Mg3ZnTe4 (space group Pmn21) / r2SCAN+rVV10 / density 4.20 g/cm³ / energy above competing phases 12 meV/atom / cohesive energy 3.04 eV/atom
HgIn4As4Se (space group #160) / r2SCAN+rVV10 / density 6.09 g/cm³ / energy above competing phases 10 meV/atom / cohesive energy 2.97 eV/atom
SrSc4Si5O17 (space group #11) / r²SCAN / density 3.53 g/cm³ / energy above competing phases 0 meV/atom / cohesive energy 6.73 eV/atom
ScTi (space group #187) / r2SCAN+rVV10 / density 3.73 g/cm³ / energy above competing phases 125 meV/atom / cohesive energy 4.44 eV/atom / states at Fermi level 1.14 per eV per atom
Fe11O12 (space group #2) / HSE06 / density 5.73 g/cm³ / energy above competing phases 28 meV/atom
Na4OBr2 (space group #139) / r2SCAN+rVV10 / density 3.04 g/cm³ / energy above competing phases 3 meV/atom / cohesive energy 3.11 eV/atom
Cu8Mg4Ge4Te15Se (space group Cm) / HSEsol / density 5.48 g/cm³ / energy above competing phases 20 meV/atom
Sc4GeSe3 (space group #139) / r2SCAN+rVV10 / density 5.00 g/cm³ / energy above competing phases -3 meV/atom / cohesive energy 5.32 eV/atom / states at Fermi level 0.40 per eV per atom
Cs7TlPd4I24 (space group #121) / HSEsol / density 5.34 g/cm³ / energy above competing phases 10 meV/atom
LiMgPtAl (space group #216) / r²SCAN / density 7.07 g/cm³ / energy above competing phases -3 meV/atom / cohesive energy 3.92 eV/atom / states at Fermi level 0.31 per eV per atom
Heusler Ni2MnGe / r²SCAN / density 8.48 g/cm³ / energy above competing phases 24 meV/atom / cohesive energy 4.39 eV/atom / states at Fermi level 0.52 per eV per atom
rhombohedral Sb (space group R-3m) / r2SCAN+D4 / density 6.54 g/cm³ / states at Fermi level 0.07 per eV per atom; vs experiment: density 6.7 g/cm³ (cast)
Ca8Ti7SiO24 (space group #87) / HSE06 / density 4.08 g/cm³ / energy above competing phases 43 meV/atom
Ba2Si5N8 (space group #31) / r²SCAN / density 4.63 g/cm³ / energy above competing phases -18 meV/atom / cohesive energy 5.75 eV/atom
Sc4BSe3 (space group #65) / r2SCAN+rVV10 / density 4.68 g/cm³ / energy above competing phases 32 meV/atom / cohesive energy 5.49 eV/atom / states at Fermi level 0.27 per eV per atom
NaMg4Pd5 (space group P4/mmm) / PBEsol / density 6.74 g/cm³ / energy above competing phases 36 meV/atom / states at Fermi level 0.26 per eV per atom
Hf5Ir3 (space group P6122) / r²SCAN / density 16.08 g/cm³ / energy above competing phases 4 meV/atom / cohesive energy 7.52 eV/atom / states at Fermi level 0.80 per eV per atom
CsZn4P3 (space group #123) / r²SCAN / density 4.72 g/cm³ / energy above competing phases -45 meV/atom / cohesive energy 2.51 eV/atom
La2Pd2In (space group #127) / r²SCAN / density 8.09 g/cm³ / energy above competing phases -27 meV/atom / cohesive energy 4.59 eV/atom / states at Fermi level 0.62 per eV per atom
Po(NS)(NS2)7(AsF6)8 (space group #8) / rev-vdW-DF2 / density 2.96 g/cm³ / energy above competing phases 106 meV/atom
Mo3Pd5 (space group Pmm2) / r²SCAN / density 11.25 g/cm³ / energy above competing phases 71 meV/atom / cohesive energy 4.68 eV/atom / states at Fermi level 0.69 per eV per atom
β-copper pyrovanadate (space group #15) / r2SCAN+U+rVV10 / density 3.92 g/cm³ / energy above competing phases 14 meV/atom; vs experiment: density 3.86 g/cm³ (β (ziesite), measured specific gravity, synthetic)
In2VTe4 (space group #164) / r2SCAN+rVV10 / density 5.69 g/cm³ / energy above competing phases -5 meV/atom / cohesive energy 3.38 eV/atom
Ca7NiSc16Se32 (space group C2/m) / r²SCAN / density 4.25 g/cm³ / energy above competing phases 31 meV/atom / cohesive energy 4.91 eV/atom
Co7PdSi8 (space group P-1), no spin / r²SCAN / density 6.52 g/cm³ / cohesive energy 5.05 eV/atom / states at Fermi level 0.373 per eV per atom
C14 Laves phase NbFe2 (space group P63/mmc) / r²SCAN / density 8.25 g/cm³ / energy above competing phases 3 meV/atom / cohesive energy 5.28 eV/atom / states at Fermi level 0.88 per eV per atom
half-Heusler MnPtSn (space group F-43m) / r²SCAN / density 10.25 g/cm³ / energy above competing phases -17 meV/atom / cohesive energy 4.61 eV/atom / states at Fermi level 0.56 per eV per atom
PdIr7N16 (space group P1) / r²SCAN / density 12.57 g/cm³ / energy above competing phases 371 meV/atom / cohesive energy 5.08 eV/atom / states at Fermi level 0.14 per eV per atom
ordered Zr0.5Ti0.5C (space group #166) / r²SCAN / density 5.83 g/cm³ / energy above competing phases 64 meV/atom / cohesive energy 7.33 eV/atom / states at Fermi level 0.13 per eV per atom
Zr24RuW7N48 (space group Cm) / r²SCAN / density 7.08 g/cm³ / cohesive energy 6.73 eV/atom
NaInSe2 (space group #166) / r2SCAN+rVV10 / density 5.20 g/cm³ / energy above competing phases -62 meV/atom / cohesive energy 3.30 eV/atom
Zr3NbC4 (space group #166) / r²SCAN / density 6.85 g/cm³ / energy above competing phases 7 meV/atom / cohesive energy 7.66 eV/atom / states at Fermi level 0.25 per eV per atom